## Pd₂Hf₃Si₄ (C2/m)
r2SCAN meta-GGA results
mean distance from Pd to its 4 nearest neighbours: 2.414 Å

## Ba₂PdPtS₁₂ (P-1)
HSE06 hybrid DFT results
mean distance from Pd to its 4 nearest neighbours: 2.359 Å